At the r²SCAN level, the N_i-Ge_Si complex in c-Si (N↑ − N↓ equivalent to 1 μB at q = 0 and 0 μB at q = -1, higher-lying local minimum at q = -1) (remark: one charge would lose its carrier to a band; this method missed its lab check) shows a (-/0) level relative to the valence band maximum of 0.78 eV and a (-/0) level's depth below the conduction band minimum of -0.01 eV.
According to HISS, the V_Si-C_Si complex in 4H-SiC (on a hexagonal Si lattice site and a quasi-cubic Si lattice site, respectively, total spin moment 2 μB in the -2 charge state and 1 μB in the -3 charge state) (remark: the spin is unsure; this method missed its lab check) has a (3-/2-) level relative to the valence band maximum of 3.13 eV and a (3-/2-) level's depth below the conduction band minimum of 0.55 eV.
At the r2SCAN+rVV10 on r2SCAN geometries level, amorphous Si3N4 with one added Ag atom (mean over the most stable site of each cell) (remark: not checked against measurements; a learned potential made the glass; the guest binds to a flaw of the glass in some cells; a charge between them is left out, as it didn't stay on the guest) shows a (-/+) level relative to the valence band maximum of 1.88 eV.
According to DD-r2SCAN, the Si_Al-Mg_Al complex in theta-Al2O3 (most stable configuration of each charge state) (remark: not checked against measurements) has a (0/+) level relative to the valence band maximum of 1.31 eV, a linear pressure coefficient of ε(+1/0) − E_VBM of -9 meV/GPa and a d[EC − ε(+1/0)]/dP of 54 meV/GPa.
At the HSE06 level, Pt_i in ζ-Nb2O5 (remark: a lower state may be missing; spin-orbit coupling matters here, and is left out; less sure for a partly filled d or f shell; a charge may not be stable; an unsure finite-size correction; the carriers may be the host's own; the host's gap is unsure; this method missed its lab check) shows a (5+/6+) level relative to the valence band maximum of 0.28 eV and a (5+/6+) level's depth below the conduction band minimum of 3.80 eV.
According to HSE06 + a hydrogenic model with r2SCAN's band mass, Sc on Zn's site in Zn2SnO4 [P4122] (on the 4a site with 6 O neighbours at a mean 2.13 Å) (remark: less sure for a partly filled d or f shell; the host's gap may be too narrow; this method missed its lab check) has a (0/+) level relative to the valence band maximum of 3.28 eV and a (0/+) level's depth below the conduction band minimum of 0.03 eV.
According to HSE06, Ba_Al in YAG (Y3Al5O12) [Ia-3d, no. 230] (Wyckoff 24d, CN = 4 (O), d_avg = 1.77 Å) (remark: a charge may not be stable; the host's gap may be too narrow; not checked against measurements) has a (-/+) level relative to the valence band maximum of 2.01 eV and a (-/+) level's depth below the conduction band minimum of 4.28 eV.
At the DD-RSH-CAM level, Bi_Zn in cubic ZnTe (remark: spin-orbit coupling matters here, and is left out; a charge may not be stable) shows a (3-/-) level relative to the valence band maximum of 2.54 eV and a (3-/-) level's depth below the conduction band minimum of 0.27 eV.
At the dielectric-dependent range-separated hybrid r2SCAN level, Zr_ad on free-standing ML h-BN (remark: the electrons may not be bound; such values missed their lab check) shows a (-/0) level relative to the valence band maximum of 6.93 eV and an ε(0/-1) − E_vac of -0.91 eV.
According to HSE06, Pt_Hf in ordered Hf0.5Zr0.5O2 [P-1, no. 2] (atomically ordered alloy) (remark: spin-orbit coupling matters here, and is left out; less sure for a partly filled d or f shell; the host's gap may be too narrow) has a (0/+) level relative to the valence band maximum of 0.83 eV, a (0/+) level's depth below the conduction band minimum of 4.61 eV, a (2-/0) level relative to the valence band maximum of 2.95 eV, a (2-/0) level's depth below the conduction band minimum of 2.50 eV, a (4-/2-) level relative to the valence band maximum of 4.69 eV and a (4-/2-) level's depth below the conduction band minimum of 0.76 eV.
According to DD-PBE0 on r2SCAN geometries, amorphous ZrSiO4 with one added Ag atom (mean over the most stable site of each cell) (remark: not checked against measurements; a learned potential made the glass; a charge between them is left out, as it didn't stay on the guest) has a (-/+) level relative to the valence band maximum of 5.25 eV.
At the r2SCAN with HSE06 band edges level, P_Mg in MgAl2O4 spinel (remark: an unsure finite-size correction; the host's gap may be too narrow) shows a (+/3+) level relative to the valence band maximum of 4.45 eV and a (+/3+) level's depth below the conduction band minimum of 2.73 eV.
According to DD-r2SCAN, a vacancy of Hf next to a vacancy of O in monoclinic HfO2 [P21/c] (on the O site with 3 Hf neighbours at a mean 2.08 Å, net spin 0 μB at charge -2 and 1 μB at charge -3, in a metastable form at charge -3) has a (3-/2-) level relative to the valence band maximum of 5.66 eV and a (3-/2-) level's depth below the conduction band minimum of 0.92 eV.
At the HSE06 level, Rh_Ga in CuAu-I ordered In0.5Ga0.5As (spin state with total moment 1 μB for defect charge +1 and 2 μB for defect charge 0) (remark: the spin is unsure) shows a (0/+) level relative to the valence band maximum of 0.24 eV and a (0/+) level's depth below the conduction band minimum of 0.39 eV.
According to HSE06, Cl_i in rhombohedral perovskite LaAlO3 (remark: a lower state may be missing; not converged with the cell's size; r2SCAN misplaces the host's 4f levels; the host's gap may be too narrow; the guest may have taken a host atom's site; this method missed its lab check) has a (-/+) level relative to the valence band maximum of 3.13 eV and a (-/+) level's depth below the conduction band minimum of 2.35 eV.
According to DD-r2SCAN, Os_In in bixbyite In2O3 [Ia-3, no. 206] (In site, CN = 6 (O), d_avg = 2.19 Å, M = 2 μB (q = +3), 3 μB (q = +2), metastable at q = +2) has a (2+/3+) level relative to the valence band maximum of 1.28 eV and a (2+/3+) level's depth below the conduction band minimum of 2.24 eV.
According to HSE06, Ag on Sn's site in rutile SnO2 [P42/mnm] (net spin 0 μB at charge +1 and 1 μB at charge 0) has a (0/+) level relative to the valence band maximum of 0.86 eV and a (0/+) level's depth below the conduction band minimum of 2.00 eV.
At the r2SCAN with HSE06 band edges level, Re on Ta's site in Ta3N5 [Cmcm] (on the 8f site with 6 N neighbours at a mean 2.09 Å) (remark: spin-orbit coupling matters here, and is left out; less sure for a partly filled d or f shell; a charge may not be stable) shows a (-/0) level relative to the valence band maximum of 2.00 eV, a (-/0) level's depth below the conduction band minimum of 0.27 eV, a (2-/-) level relative to the valence band maximum of 2.18 eV and a (2-/-) level's depth below the conduction band minimum of 0.09 eV.
At the HSE06 + a hydrogenic model with r2SCAN's band mass level, Be_Al in ordered In0.75Al0.25As [P-43m, no. 215] (atomically ordered alloy) (remark: spin-orbit coupling matters here, and is left out; not checked against measurements) shows a (-/0) level relative to the valence band maximum of 0.04 eV and a (-/0) level's depth below the conduction band minimum of 0.99 eV.
According to HSE06, Bi on Mo's site in 2H-MoTe2 [P63/mmc] (remark: spin-orbit coupling matters here, and is left out; this method missed its lab check) has a (0/+) level relative to the valence band maximum of 0.28 eV, a (0/+) level's depth below the conduction band minimum of 0.93 eV, a (-/0) level relative to the valence band maximum of 0.55 eV, a (-/0) level's depth below the conduction band minimum of 0.66 eV, a (2-/-) level relative to the valence band maximum of 0.84 eV and a (2-/-) level's depth below the conduction band minimum of 0.37 eV.
At the DD-RSH-CAM level, Ca_In in ordered In0.25Al0.75As [P-43m, no. 215] (atomically ordered alloy) (remark: may be too deep; not converged with the cell's size; a lower state may be missing; this method missed its lab check) shows a (-/0) level relative to the valence band maximum of 0.36 eV and a (-/0) level's depth below the conduction band minimum of 1.90 eV.
At the DD-RSH-CAM level, Re_Ga in CuAu-ordered Ga0.5Al0.5As [P-4m2, no. 115] (atomically ordered alloy) (remark: spin-orbit coupling matters here, and is left out; less sure for a partly filled d or f shell) shows a (0/+) level relative to the valence band maximum of 0.59 eV, a (0/+) level's depth below the conduction band minimum of 1.43 eV, a (-/0) level relative to the valence band maximum of 1.80 eV and a (-/0) level's depth below the conduction band minimum of 0.21 eV.
At the r2SCAN with HSE06 band edges level, Pd on La's site in cubic La2O3 [Ia-3] (on the 8a site with 6 O neighbours at a mean 2.45 Å) (remark: less sure for a partly filled d or f shell; r2SCAN misplaces the host's 4f levels; a charge may not be stable; the host's gap may be too narrow) shows a (3-/2-) level relative to the valence band maximum of 2.98 eV and a (3-/2-) level's depth below the conduction band minimum of 1.94 eV.
According to G₀W₀@r2SCAN + r2SCAN relaxation energies, Ce on Li's site in ferroelectric LiTaO3 [R3c] (remark: less sure for a partly filled d or f shell; the host's gap is unsure; a doubtful quasiparticle; not converged with the cell's size; not checked against measurements) has a (2+/3+) level relative to the valence band maximum of 2.94 eV.